First-principles data

formula; space group; theory; computed least direct gap [eV]
trigonal LiMnCrCl6; P312, trigonal; r2SCAN meta-GGA; 1.87